Simulation summary

HSE06 on r²SCAN geometries gives an O atom (bonded to 1 In and 3 Zn; 3.96 Å from the defect) at an O vacancy holding one H (charge -1; as H on metal; the missing O was bonded to 1 In and 3 Zn; nearest metals Zn at 1.9 Å, Zn at 2.0 Å, Zn at 2.1 Å, In at 2.6 Å and Zn at 3.1 Å) in amorphous InZnO_x (In/Zn = 1/5) (remark: such values missed their lab check; a learned potential made the glass; metals trap two of the electrons, and in HSE06 such forms are almost never as stable as charge +1) a quadrupole coupling C_Q of ¹⁷O of 1.82 MHz.